Calculated properties

| formula | symmetry | case | functional | result | experiment |
|---|---|---|---|---|---|
| Ag4ScY | C2/m | +1% equibiaxial strain in (010) | r²SCAN+SOC | volume 20 Å³/atom | - |
| LaAuZnGa2 | I-4m2 | on the lattice of LaCuZnGa2 | GGA-PBEsol | lowest optical phonon at the zone centre (negative if imaginary) 39.28 cm⁻¹ | - |
| Ca4AsSe2Cl | I4/mmm | in the Ca4AsS2Cl lattice | mTASK | calculated smallest direct gap 2.694 eV | - |
| Sn3Si6C | Imm2 | pressurized to 1 GPa | r²SCAN | longest distance from Sn to its first shell of neighbours 2.557 Å; change in volume -1.197 % | - |
| CaO | P6_3/mmc | - | B1WC | calculated band gap 4.6 eV | CaO (rock-salt, Fm-3m): band gap = 7.09 eV |
| Sn2AsS | R-3m | [11-20] axis strained uniaxially by -2.4% | GGA-PBEsol | lattice constant c 20.07 Å; density 6.174 g/cm³; mean distance to the nearest neighbour 2.836 Å; shortest distance from Sn to its first shell of neighbours 2.832 Å; longest distance from Sn to its first shell of neighbours 2.897 Å; mean transverse strain 0.906 % | - |
| Zn2ZrTi | P4/mmm | - | SevenNet-0 (machine-learned potential) | elastic constant C11 102.7 GPa; elastic constant C12 109.0 GPa; elastic constant C13 119.3 GPa; elastic constant C33 116.8 GPa; elastic constant C44 33.82 GPa | - |
| TiAg2BeSe4 | I-4 | - | r²SCAN+rVV10 | calculated band gap 1.2 eV | - |